Calculated properties

r²SCAN+rVV10//rev-vdW-DF2 run on breakdown of Ir(CH2CHCH2)(CO)3* into Ir(CO)3* and CH2CHCH2* on an Ir(111) surface carrying a preadsorbed O layer of 7.4 atoms per nm², in-plane cell area 1.61 nm² (remark: the same calculation in rev-vdW-DF2 missed its lab check on clean surfaces' barriers; a ligand is bound by another atom than usual; an adsorbed state may be short-lived; the barrier may be far too high, as the path may not begin at the reactant's lowest pose; a lower path, on which other bonds change too, may exist) finished: ETS − EIS, with the adsorbed reactant as initial state = 1.50 eV
RPBE//rev-vdW-DF2 run on reaction Al(N(CH3)2)(CH3)* → Al(N(CH3)2)* + CH3* on Al-terminated D023-ZrAl3(110) finished: ETS − EIS, with the adsorbed reactant as initial state = 0.77 eV
r²SCAN+rVV10//rev-vdW-DF2 run on the reaction SiIOH* → OH* + SiI* on Mo/Si-terminated tetragonal MoSi2(110) (remark: the same calculation in rev-vdW-DF2 missed its lab check) finished: ETS − EIS, with the adsorbed reactant as initial state = 1.14 eV
rev-vdW-DF2 run on surface reaction SiH3CH3(ads) → SiH2CH3(ads) + H(ads) on Ni/Si-terminated NiSi(111) with 2.6 Si adatoms per nm², in-plane cell area 1.16 nm² (remark: this method missed its lab check on clean surfaces' barriers) finished: ETS − EIS, with the adsorbed reactant as initial state = 0.30 eV, reverse barrier height, Eb,rev, from products at infinite separation on the surface = 1.05 eV, ETS − E(gas-phase reactant) = -0.02 eV, transition-state destabilization relative to the clean surface, both energies referenced to the gas (positive = less stable) = 0.18 eV
rev-vdW-DF2 run on surface reaction CH3CH(CH3)OH* → CH3C(CH3)OH* + H* over Ru(0001) at a Me-amd coverage of 3.1 per nm², 1.59 nm² cell, Me-amd: N,N'-dimethylacetamidinate (remark: this method missed its lab check on clean surfaces' barriers; the barrier may be too high, as the path starts above the reactants' lowest state) finished: ETS − EIS, with the adsorbed reactant as initial state = 1.59 eV, ETS − E(gas-phase reactant) = 1.19 eV
rev-vdW-DF2 run on CC(O)CC(CF2)O* → CCCC(CF2)O* + O* step on a η2-CuAl(001) slab with Al/Cu termination, Miller indices referred to axes b < c < a (remark: this method missed its lab check; the surface itself rearranges) finished: ETS − EIS, with the adsorbed reactant as initial state = 1.09 eV
RPBE//rev-vdW-DF2 run on reaction Cu(Me-amd)* → Cu(CH3NC(CH3)NCH2)* + H* on Al-terminated θ-CuAl2(001) precovered with 2.7 CH3CH(CH2)CH3 per nm², 1.46 nm² cell, Me-amd: N,N'-dimethylacetamidinate (remark: the surface itself rearranges; the layer rearranges into a higher form than its reference, and a lower one may exist; the search may have missed a lower arrangement of the layer) finished: ETS − EIS, with the adsorbed reactant as initial state = 1.45 eV, ETS − E(gas-phase reactant) = -1.03 eV, transition-state destabilization relative to the clean surface, both energies referenced to the gas (positive = less stable) = 1.08 eV
rev-vdW-DF2 run on the reaction Ru(CO)4* → Ru(CO)3* + CO* on Al-terminated RuAl(100) precovered with 14.9 Al per nm², 1.07 nm² cell (remark: this method missed its lab check on clean surfaces' barriers; the layer is metastable) finished: ETS − EIS, with the adsorbed reactant as initial state = 0.06 eV, ETS − E(gas-phase reactant) = -3.13 eV
optB88-vdW//rev-vdW-DF2 run on decomposition of *Rh(CH2CHCH2)3 to *Rh(CH2CHCH2)2 and *CH2CHCH2 on NH-modified Rh(211) (NH coverage 7.9 nm⁻²), in-plane cell area 1.78 nm² (remark: the same calculation in rev-vdW-DF2 missed its lab check on clean surfaces' barriers; an adsorbed state may be short-lived) finished: ETS − EIS, with the adsorbed reactant as initial state = 0.17 eV
r²SCAN+rVV10//rev-vdW-DF2 run on surface reaction TiBr2_ads → TiBr_ads + Br_ads on C54-type TiSi2(131) terminated by both Si and Ti atoms (axis convention a < b < c) (remark: the same calculation in rev-vdW-DF2 missed its lab check; the saddle has no imaginary mode on a rigid slab) finished: ETS − EIS, with the adsorbed reactant as initial state = 1.04 eV
r²SCAN+rVV10//rev-vdW-DF2 run on the reaction HCl* → Cl* + H* on Si-terminated NbSi2(10-12) precovered with 3.9 SiCl per nm², 1.53 nm² cell (remark: the same calculation in rev-vdW-DF2 missed its lab check on clean surfaces' barriers) finished: ETS − EIS, with the adsorbed reactant as initial state = 0.25 eV, reverse barrier height, Eb,rev, from products at infinite separation on the surface = 1.23 eV, ETS − E(gas-phase reactant) = -0.04 eV
r²SCAN+rVV10//rev-vdW-DF2 run on SiH4* → SiH3* + H* on Mo(321) already carrying 6.3 × 10¹⁴ I adatoms/cm², in-plane cell area 1.11 nm² (remark: the same calculation in rev-vdW-DF2 missed its lab check on clean surfaces' barriers; an adsorbed state may be short-lived; it may split as it lands) finished: ETS − EIS, with the adsorbed reactant as initial state = 0.02 eV
r²SCAN+rVV10//rev-vdW-DF2 run on the reaction SiF2(CH3)2* → SiF2CH3* + CH3* on Pt(111) (remark: the same calculation in rev-vdW-DF2 missed its lab check) finished: ETS − EIS, with the adsorbed reactant as initial state = 0.99 eV, ETS − E(gas-phase reactant) = 0.45 eV
optB88-vdW//rev-vdW-DF2 run on AlI2–I bond-breaking step AlI3* → AlI2* + I* on Al-terminated Al3Ti(110) with 3.6 N(CH3)2 nm⁻² preadsorbed, in-plane cell area 1.4 nm² (remark: the same calculation in rev-vdW-DF2 missed its lab check on clean surfaces' barriers; the layer rearranges into a higher form than its reference, and a lower one may exist; the barrier may be too high, as the path starts above the reactants' lowest state; the saddle has no imaginary mode on a rigid slab) finished: ETS − EIS, with the adsorbed reactant as initial state = 1.09 eV
optB88-vdW//rev-vdW-DF2 run on reaction Sc(Me-amd)Cp2* → ScCp2* + Me-amd* on Al/Sc-terminated Al3Sc(111) precovered with 6.9 CH3 per nm², 2.03 nm² cell, Me-amd: N,N'-dimethylacetamidinate (remark: the same calculation in rev-vdW-DF2 missed its lab check on clean surfaces' barriers; the layer rearranges into a higher form than its reference, and a lower one may exist; DFT didn't follow the whole path) finished: ETS − EIS, with the adsorbed reactant as initial state = 2.80 eV, ETS − E(gas-phase reactant) = 1.87 eV
RPBE//rev-vdW-DF2 run on reaction Co(acac)2* → Co(CH3C(O)CHC(CH2)O)(acac)* + H* on Si-terminated CoSi2(111) precovered with 2.7 acac per nm², 1.49 nm² cell, acac: acetylacetonate (remark: an adsorbed state may be short-lived; the barrier may be far too high, as the path may not begin at the reactant's lowest pose; the surface itself rearranges; the layer rearranges into a higher form than its reference, and a lower one may exist; the search may have missed a lower arrangement of the layer; the reactant is unbound in this method, so this means little) finished: ETS − EIS, with the adsorbed reactant as initial state = 2.63 eV